Calculated properties

crystal  space group  functional  formation enthalpy [eV atom⁻¹]
ordered Ga$_{0.4}$Al$_{0.6}$Sb  #8  DFT-r2SCAN  -0.24